| Compound | System | Theory | Remark | Molecular adsorption energy (negative if bound) [eV] |
|---|---|---|---|---|
| amorphous SiO₂ surface with an OH density of 4.1 nm⁻² | tricarbonyl(cycloheptatriene)molybdenum adsorbed, 1.45 nm² cell | ωB97M-V//r2SCAN+rVV10 | not checked against measurements; one patch of a glass that a learned potential made; the slab has a lower form | -1.16 |